Calculated properties

Within r2SCAN+D3(BJ), S-site Cl in S1 Sb2 Se2 [No. 160] (1 in 7) is found to have an energy of substitution of -0.23 eV.

Within mBEEF, Cu substituting for Al in AgAlO2 [Pna21] (1 in 8) is found to have a net spin magnetisation per cell of 2 μ_B and a largest single-site spin moment (m_max) of 0.940 μ_B.

Within LAK, a neutral Ca-on-Pt antisite defect in Ca1 Mg2 Pt1 [No. 62] (32-atom cell, from the pure elements) (remark: doubtful: it includes the strain energy of another functional's geometry) is found to have a ΔE_f of 4.72 eV.

Within r2SCAN+D3(BJ), SiTe2 [C2/c] is found to have a lattice constant a of 11.52 Å, a b of 6.778 Å and a lattice constant c of 6.437 Å.

Si substituting for Ga (site 2 of 3) in In3Ga3PAs5 [Cm] (1 in 9) was studied in r2SCAN, where its lattice constant a equals 15.35 Å, its b equals 4.148 Å, its lattice constant c equals 9.848 Å, its average bond length at the dopant site (4 nearest neighbors) equals 2.408 Å and its volumetric strain based on volume per atom equals 0.380 %.

The (110) surface of HC2N3 [Cmc21] (7.7 Å film) was studied in PET-MAD-S 1.6 (machine-learned potential), where its surface energy equals 0.37 J m-2.

Within LDA, Mo2SiGe3 [Cm] is found to have a mean density of states in a window of roughly ±0.2 eV centred on E_F of 0.183 states/eV per atom.

Nb8 Pd1 (001) [No. 69] (6.9 Å film) was studied in PBEsol, where its surface energy equals 2.69 J m-2.

Within HSE06, a (110) surface slab of Au2 Y3 Zn1 (about 13 Å thick, with Cu for the outermost Au) is found to have a theoretical energy gap of 0.00 eV.

Co3 Nb1 Ti2 (001) [No. 74] (5.9 Å film) was studied in PBEsol, where its work function Φ equals 4.15 eV.

A neutral Hf vacancy (site 2 of 3) in Hf2Se3 [P-31c] (40-atom cell, Hf-rich) was studied in HSE06 (remark: doubtful: it includes the strain energy of another functional's geometry), where its ΔE_f equals 0.31 eV.

Hf-site Zr in Ca1 Hf2 Ir2 [No. 139] (1 in 10) was studied in r2SCAN+SOC, where its mean density of states in a window of roughly ±0.4 eV centred on E_F equals 0.565 states/eV per atom.

Within PBEsol, As2 Bi1 In6 Ti15 [No. 69] is found to have a theoretical energy gap of 0.00 eV.

Cd3 Mg1 S1 Te4 Zn1 [No. 9] was studied in GLLB-SC, where its theoretical energy gap equals 1.62 eV.

Within PBEsol, Ni1 Zn3 Zr2 (10-10) [No. 194] (13.2 Å film) is found to have a mean density of states in a window of roughly ±0.2 eV centred on E_F of 0.996 states/eV per atom.

F6 Hg1 Na1 Rb2 [No. 225] was studied in HSE06 (remark: doubtful: the average over energy may be far from the value at the Fermi level itself, and can even change the other way), where its mean density of states in a window of roughly ±0.4 eV centred on E_F equals 0.486 states/eV per atom.